G0W0@ωB97X-D3(BJ)//ωB97X-D3(BJ) run on gaseous WBr5, name: tungsten pentabromide (remark: not checked against measurements) finished: EB of occupied level 7 (numbered from the HOMO, degenerate levels grouped) = 12.2 eV, EB of occupied level 8 (numbered from the HOMO, degenerate levels grouped) = 12.7 eV, EB of occupied level 9 (numbered from the HOMO, degenerate levels grouped) = 13.1 eV, EB of occupied level 10 (numbered from the HOMO, degenerate levels grouped) = 13.2 eV, EB of occupied level 11 (numbered from the HOMO, degenerate levels grouped) = 13.5 eV, EB of occupied level 12 (numbered from the HOMO, degenerate levels grouped) = 14.2 eV
G0W0@ωB97X-D3(BJ)//ωB97X-D3(BJ) run on gaseous SeH(NEt2), name: (diethylamido)hydridoselenium finished: EB of occupied level 7 (numbered from the HOMO, degenerate levels grouped) = 13.4 eV, EB of occupied level 8 (numbered from the HOMO, degenerate levels grouped) = 14.2 eV, EB of occupied level 9 (numbered from the HOMO, degenerate levels grouped) = 14.9 eV, EB of occupied level 10 (numbered from the HOMO, degenerate levels grouped) = 15.3 eV, EB of occupied level 11 (numbered from the HOMO, degenerate levels grouped) = 16.1 eV, EB of occupied level 12 (numbered from the HOMO, degenerate levels grouped) = 16.3 eV
G0W0@ωB97X-D3(BJ)//ωB97X-D3(BJ) run on gaseous GeMe3(dmp), name: (3-dimethylaminopropyl)trimethylgermane finished: EB of occupied level 7 (numbered from the HOMO, degenerate levels grouped) = 13.5 eV, EB of occupied level 8 (numbered from the HOMO, degenerate levels grouped) = 13.9 eV, EB of occupied level 9 (numbered from the HOMO, degenerate levels grouped) = 14.1 eV, EB of occupied level 10 (numbered from the HOMO, degenerate levels grouped) = 14.5 eV, EB of occupied level 11 (numbered from the HOMO, degenerate levels grouped) = 15.5 eV, EB of occupied level 12 (numbered from the HOMO, degenerate levels grouped) = 15.8 eV
G0W0@ωB97X-D3(BJ)//ωB97X-D3(BJ) run on gaseous Ti(CF3)Cl3, name: trichloro(trifluoromethyl)titanium (remark: not checked against measurements) finished: EB of occupied level 7 (numbered from the HOMO, degenerate levels grouped) = 14.3 eV, EB of occupied level 8 (numbered from the HOMO, degenerate levels grouped) = 15.3 eV, EB of occupied level 9 (numbered from the HOMO, degenerate levels grouped) = 15.9 eV, EB of occupied level 10 (numbered from the HOMO, degenerate levels grouped) = 16.9 eV, EB of occupied level 11 (numbered from the HOMO, degenerate levels grouped) = 19.2 eV, EB of occupied level 12 (numbered from the HOMO, degenerate levels grouped) = 20.1 eV
G0W0@ωB97X-D3(BJ)//ωB97X-D3(BJ) run on gaseous RhF(CO)3, name: tricarbonylfluororhodium (remark: not checked against measurements) finished: EB of occupied level 7 (numbered from the HOMO, degenerate levels grouped) = 15.5 eV, EB of occupied level 8 (numbered from the HOMO, degenerate levels grouped) = 16.6 eV, EB of occupied level 9 (numbered from the HOMO, degenerate levels grouped) = 16.8 eV, EB of occupied level 10 (numbered from the HOMO, degenerate levels grouped) = 17.4 eV, EB of occupied level 11 (numbered from the HOMO, degenerate levels grouped) = 17.7 eV, EB of occupied level 12 (numbered from the HOMO, degenerate levels grouped) = 19.7 eV
G0W0@ωB97X-D3(BJ)//ωB97X-D3(BJ) run on gaseous WHCl3, name: trichlorohydridotungsten (remark: not checked against measurements) finished: EB of occupied level 7 (numbered from the HOMO, degenerate levels grouped) = 13.4 eV, EB of occupied level 8 (numbered from the HOMO, degenerate levels grouped) = 14.0 eV, EB of occupied level 9 (numbered from the HOMO, degenerate levels grouped) = 14.6 eV, EB of occupied level 10 (numbered from the HOMO, degenerate levels grouped) = 25.2 eV, EB of occupied level 11 (numbered from the HOMO, degenerate levels grouped) = 25.5 eV
G0W0@ωB97X-D3(BJ)//ωB97X-D3(BJ) run on gaseous Si(OMe)3(OCH2CF3), name: trimethoxy(2,2,2-trifluoroethoxy)silane finished: EB of occupied level 7 (numbered from the HOMO, degenerate levels grouped) = 12.7 eV, EB of occupied level 8 (numbered from the HOMO, degenerate levels grouped) = 14.6 eV, EB of occupied level 9 (numbered from the HOMO, degenerate levels grouped) = 15.1 eV, EB of occupied level 10 (numbered from the HOMO, degenerate levels grouped) = 15.3 eV, EB of occupied level 11 (numbered from the HOMO, degenerate levels grouped) = 15.4 eV, EB of occupied level 12 (numbered from the HOMO, degenerate levels grouped) = 15.7 eV
G0W0@ωB97X-D3(BJ)//ωB97X-D3(BJ) run on gaseous SiF(NCO), name: fluoro(isocyanato)silicon finished: EB of occupied level 7 (numbered from the HOMO, degenerate levels grouped) = 17.5 eV, EB of occupied level 8 (numbered from the HOMO, degenerate levels grouped) = 18.1 eV
G0W0@ωB97X-D3(BJ)//ωB97X-D3(BJ) run on gaseous Zr(NHMe)(NMe2)3, name: tris(dimethylamido)(methylamido)zirconium (remark: not checked against measurements) finished: EB of occupied level 7 (numbered from the HOMO, degenerate levels grouped) = 12.8 eV, EB of occupied level 8 (numbered from the HOMO, degenerate levels grouped) = 13.6 eV, EB of occupied level 9 (numbered from the HOMO, degenerate levels grouped) = 13.7 eV, EB of occupied level 10 (numbered from the HOMO, degenerate levels grouped) = 14.4 eV, EB of occupied level 11 (numbered from the HOMO, degenerate levels grouped) = 14.8 eV, EB of occupied level 12 (numbered from the HOMO, degenerate levels grouped) = 15.1 eV
G0W0@ωB97X-D3(BJ)//ωB97X-D3(BJ) run on gaseous Rh(CO)(NO), name: carbonyl(nitrosyl)rhodium (remark: not checked against measurements) finished: EB of occupied level 7 (numbered from the HOMO, degenerate levels grouped) = 17.5 eV, EB of occupied level 8 (numbered from the HOMO, degenerate levels grouped) = 18.9 eV, EB of occupied level 9 (numbered from the HOMO, degenerate levels grouped) = 22.3 eV, EB of occupied level 10 (numbered from the HOMO, degenerate levels grouped) = 34.7 eV, EB of occupied level 11 (numbered from the HOMO, degenerate levels grouped) = 36.5 eV
G0W0@ωB97X-D3(BJ)//ωB97X-D3(BJ) run on gaseous AsF2Br, name: bromodifluoroarsine finished: EB of occupied level 7 (numbered from the HOMO, degenerate levels grouped) = 16.6 eV, EB of occupied level 8 (numbered from the HOMO, degenerate levels grouped) = 17.4 eV
G0W0@ωB97X-D3(BJ)//ωB97X-D3(BJ) run on gaseous AsMe, name: methylarsenic (remark: not checked against measurements) finished: EB of occupied level 7 (numbered from the HOMO, degenerate levels grouped) = 23.1 eV
G0W0@ωB97X-D3(BJ)//ωB97X-D3(BJ) run on gaseous GeMe3(CH2Ph), name: (benzyl)trimethylgermane finished: EB of occupied level 7 (numbered from the HOMO, degenerate levels grouped) = 13.5 eV, EB of occupied level 8 (numbered from the HOMO, degenerate levels grouped) = 13.7 eV, EB of occupied level 9 (numbered from the HOMO, degenerate levels grouped) = 14.1 eV, EB of occupied level 10 (numbered from the HOMO, degenerate levels grouped) = 14.3 eV, EB of occupied level 11 (numbered from the HOMO, degenerate levels grouped) = 14.3 eV, EB of occupied level 12 (numbered from the HOMO, degenerate levels grouped) = 15.4 eV
G0W0@ωB97X-D3(BJ)//ωB97X-D3(BJ) run on gaseous HfCl(OMe), name: chloro(methoxo)hafnium (remark: not checked against measurements; the spin-orbit correction may lower a closed shell slightly too much) finished: EB of occupied level 7 (numbered from the HOMO, degenerate levels grouped) = 22.6 eV, EB of occupied level 8 (numbered from the HOMO, degenerate levels grouped) = 24.1 eV, EB of occupied level 9 (numbered from the HOMO, degenerate levels grouped) = 30.8 eV
G0W0@ωB97X-D3(BJ)//ωB97X-D3(BJ) run on gaseous Rh(NH2)2, name: diamidorhodium (remark: not checked against measurements) finished: EB of occupied level 7 (numbered from the HOMO, degenerate levels grouped) = 9.8 eV, EB of occupied level 8 (numbered from the HOMO, degenerate levels grouped) = 9.9 eV, EB of occupied level 9 (numbered from the HOMO, degenerate levels grouped) = 10.6 eV, EB of occupied level 10 (numbered from the HOMO, degenerate levels grouped) = 12.7 eV, EB of occupied level 11 (numbered from the HOMO, degenerate levels grouped) = 14.6 eV, EB of occupied level 12 (numbered from the HOMO, degenerate levels grouped) = 14.9 eV
G0W0@ωB97X-D3(BJ)//ωB97X-D3(BJ) run on gaseous MoO2(NMe2)2, name: bis(dimethylamido)dioxomolybdenum (remark: not checked against measurements) finished: EB of occupied level 7 (numbered from the HOMO, degenerate levels grouped) = 12.5 eV, EB of occupied level 8 (numbered from the HOMO, degenerate levels grouped) = 13.1 eV, EB of occupied level 9 (numbered from the HOMO, degenerate levels grouped) = 13.2 eV, EB of occupied level 10 (numbered from the HOMO, degenerate levels grouped) = 13.5 eV, EB of occupied level 11 (numbered from the HOMO, degenerate levels grouped) = 13.5 eV, EB of occupied level 12 (numbered from the HOMO, degenerate levels grouped) = 13.8 eV